{"compound": "Al₅NAs₄", "space_group": "Cm, No. 8", "system": "(0 1 0) slab, film 3.8 angstroms in thickness", "method": "DFT-HSE06", "surface energy [J/m²]": 0.5}
{"compound": "TiCo₂Al", "space_group": "Imm2, No. 44", "system": "(1 0 0) slab, film 9.2 angstroms in thickness", "method": "DFT-HSE06", "remark": "doubtful: it includes the strain energy of another functional's geometry", "surface energy [J/m²]": 2.7}
{"compound": "Be₂Hf", "space_group": "P6/mmm, No. 191", "system": "(112̄0) slab, film 9.4 angstroms in thickness", "method": "MACE-MPA-0 (machine-learned potential)", "surface energy [J/m²]": 2.1}
{"compound": "Y₂AuZn", "space_group": "Fm3̄m, No. 225", "system": "(1 1 0) slab, film 10.0 angstroms in thickness", "method": "DFT-PBEsol", "surface energy [J/m²]": 1.1}
{"compound": "Ag2HgGeSe4", "space_group": "I-42m", "system": "(100) surface, 8.8 Å film", "method": "optPBE-vdW", "remark": "doubtful: it includes the strain energy of another functional's geometry", "surface energy [J/m²]": 0.5}
{"compound": "NbW3", "space_group": "Fm-3m", "system": "(110) surface, 6.7 Å film", "method": "WC", "remark": "doubtful: it includes the strain energy of another functional's geometry", "surface energy [J/m²]": 3.6}
{"compound": "Nb₃Ru₄Cu", "space_group": "I4/mmm, No. 139", "system": "(1 0 0) slab, film 6.6 angstroms in thickness", "method": "r2SCAN+rVV10+SOC", "remark": "doubtful: it includes the strain energy of another functional's geometry", "surface energy [J/m²]": 2.9}
{"compound": "Y5Bi4S", "space_group": "I4/m", "system": "(110) surface, 13.6 Å film", "method": "DFT-PBEsol", "surface energy [J/m²]": 0.8}
{"compound": "CaYAgAl", "space_group": "F-43m", "system": "(110) surface, 12.8 Å film", "method": "DFT-r2SCAN", "surface energy [J/m²]": 0.9}
{"compound": "Zr₃Nb₂N₅", "space_group": "C2/m, No. 12", "system": "(1 0 0) slab, film 13.8 angstroms in thickness", "method": "DFT-PBEsol", "surface energy [J/m²]": 2.8}
{"compound": "roterbärite (CuPdBiSe₃)", "system": "(0 1 0) slab, film 4.0 angstroms in thickness", "method": "DFT-r2SCAN", "surface energy [J/m²]": 0.5}
{"compound": "MgNi₂Al", "space_group": "Fm3̄m, No. 225", "system": "(1 1 0) slab, film 8.3 angstroms in thickness", "method": "BLYP", "remark": "doubtful: it includes the strain energy of another functional's geometry", "surface energy [J/m²]": 0.8}